crystal, space group, method, remark, magnetic moment [μB per atom]
Rb2PoF6, I4/m, PBE0, -, 0.00
PtPdNi4, C2/m, DFT (PBEsol), -, 0.57
RhSCl, P63mc, r2SCAN+rVV10, -, 0.00
FeCuCl4, Cmcm, r2SCAN+U+rVV10, -, 0.00
La2O2(SO4), I-42m, DFT (PBE), -, 0.00
V4C2N, Pnma, r2SCAN meta-GGA, the magnetic order is undecided, 0.04
Ba2YInTe5, Cmc21, r2SCAN+rVV10, -, 0.00
Sr2BaSiO5, I4/mcm, r2SCAN meta-GGA, -, 0.00
MoAgO2F4, P1, r2SCAN+U, -, 0.00
WLu2O6, Aea2, HSE06 hybrid DFT, -, 0.00
CaPtO6H6, P-31c, r2SCAN+rVV10, -, 0.00
BaAtI, P4/nmm, r2SCAN+rVV10, -, 0.00
Li2Mn3O2F4, P-4m2, r2SCAN+U, the magnetic order is undecided, 0.45
C2N2S2, P21212, r2SCAN+D4, -, 0.00
Ne2MoS2, P-3m1, r2SCAN+rVV10, -, 0.00
Mg4TeSe3, I-42m, HSEsol, -, 0.00